First-principles data

hexagonal Na6CTe (P-6m2, no. 187)
functional: GGA-PBEsol
ρ: 2.311 g cm⁻³
average nearest-neighbor distance: 2.690 Å
a-axis length: 5.033 Å
c lattice constant: 9.090 Å
mean Te-site bond distance (CN = 11): 3.318 Å